Formula; Space group; Functional; Volume per atom [Å³ per atom]
Sc9Al3O2; P-3m1; PBEsol; 17.8